{"compound": "PdNiZn2", "space_group": "Pmmm", "system": "Fe(Pd) defect, 1 of 8 replaced", "method": "PBE", "energy of substitution [eV]": 1.58}
{"compound": "Cd2MgZnTe4", "space_group": "I-4", "system": "Cu(Cd) defect (site 2 of 2), 1 of 8 replaced", "method": "MACE-MPA-0+D3(BJ) (machine-learned potential)", "energy of substitution [eV]": 0.94}
{"compound": "AlBSb2", "space_group": "#160", "system": "zinc at the boron position, sublattice concentration 1/7", "method": "PBEsol", "energy of substitution [eV]": -1.81}
{"compound": "Zr4Co7Ge6", "space_group": "Im-3m", "system": "Hf substituting for Zr, 1 in 8", "method": "PET-OMat-S (machine-learned potential)", "energy of substitution [eV]": 0.11}
{"compound": "FeCo3", "space_group": "P-6m2", "system": "Pt substituting for Fe, 1 in 9", "method": "PBEsol", "energy of substitution [eV]": -0.55}
{"compound": "SrAg2AlSb", "space_group": "I4mm", "system": "Na(Sr) defect, 1 of 5 replaced", "method": "PET-OMAD-S (machine-learned potential)", "energy of substitution [eV]": 1.76}
{"compound": "ordered In0.5Ga0.5P", "space_group": "Cm", "system": "As(P) defect (site 2 of 6), 1 of 18 replaced", "method": "PBEsol+D3", "remark": "doubtful: it includes the strain energy of another functional's geometry", "energy of substitution [eV]": 0.13}
{"compound": "Si6CGe5", "space_group": "Cm", "system": "Ga(Si) defect (site 3 of 6), 1 of 18 replaced", "method": "PET-OMat-S (machine-learned potential)", "energy of substitution [eV]": 0.12}
{"compound": "PbMnI4", "space_group": "R-3m", "system": "Cl substituting for I (next to 3 Mn), 1 in 16", "method": "MACE-MPA-0+D3(BJ) (machine-learned potential)", "energy of substitution [eV]": -0.54}
{"compound": "Mg3Sc", "space_group": "Pm-3m", "system": "Pb(Mg) defect, 1 of 24 replaced", "method": "PET-OMAD-S (machine-learned potential)", "energy of substitution [eV]": -1.00}
{"compound": "chalcopyrite silver aluminium sulfide", "system": "Co(Ag) defect, 1 of 8 replaced", "method": "PBE", "remark": "doubtful: it includes the strain energy of another functional's geometry", "energy of substitution [eV]": 1.17}
{"compound": "CuAlCr4S8", "space_group": "I-4m2", "system": "Ni(Cr) defect, 1 of 8 replaced", "method": "PET-OMat-S (machine-learned potential)", "energy of substitution [eV]": 1.47}
{"compound": "Mg2AuZnSn2", "space_group": "R3m", "system": "Pb(Mg) defect (4-fold site), 1 of 8 replaced", "method": "PBE", "remark": "doubtful: it includes the strain energy of another functional's geometry", "energy of substitution [eV]": 1.07}
{"compound": "Ca6As2Cl3Br3", "space_group": "P-4m2", "system": "I substituting for Cl (site 2 of 2), 1 in 6", "method": "PBEsol", "energy of substitution [eV]": 1.04}
{"compound": "In2Ga3AlN6", "space_group": "P3m1", "system": "C substituting for N (site 3 of 6), 1 in 24", "method": "PBEsol", "remark": "doubtful", "energy of substitution [eV]": 3.20}
{"compound": "wollastonite (calcium metasilicate)", "space_group": "P-1", "system": "B(Si) defect (site 2 of 3), 1 of 6 replaced", "method": "PBEsol", "energy of substitution [eV]": 3.76}
{"compound": "Ga4Al4As3Sb5", "space_group": "P1", "system": "P(Sb) defect (site 5 of 5), 1 of 10 replaced", "method": "PBE+D3(BJ)", "remark": "doubtful: it includes the strain energy of another functional's geometry", "energy of substitution [eV]": -0.80}
{"compound": "nickel(II) tungstate", "space_group": "P2/c", "system": "Cr(Ni) defect, 1 of 4 replaced", "method": "rSCAN", "remark": "doubtful: it includes the strain energy of another functional's geometry", "energy of substitution [eV]": -1.78}
{"compound": "pseudocubic cadmium indium selenide", "system": "P(Se) defect, 1 of 16 replaced", "method": "LDA", "energy of substitution [eV]": 1.97}
{"compound": "ordered Ga0.75Al0.25Sb", "space_group": "Pmm2", "system": "Te(Sb) defect (next to 2 Al and 2 Ga), 1 of 16 replaced", "method": "SevenNet-l3i5 (machine-learned potential)", "energy of substitution [eV]": -0.20}
{"compound": "anti-bixbyite beryllium phosphide", "system": "Mg(Be) defect, 1 of 24 replaced", "method": "r2SCAN+D3(BJ)-ATM", "energy of substitution [eV]": -0.17}
{"compound": "α-aluminium fluoride", "space_group": "R-3c", "system": "Cd(Al) defect, 1 of 8 replaced", "method": "LDA", "remark": "doubtful: it includes the strain energy of another functional's geometry", "energy of substitution [eV]": 9.57}
{"compound": "ordered CdS0.5Se0.5", "space_group": "P3m1", "system": "Cl(S) defect, 1 of 9 replaced", "method": "SevenNet-l3i5 (machine-learned potential)", "energy of substitution [eV]": -0.47}
{"compound": "gamma-InSe", "space_group": "R3m", "system": "Sn substituting for In (site 1 of 2), 1 in 14", "method": "r2SCAN+D3(BJ)", "energy of substitution [eV]": 1.55}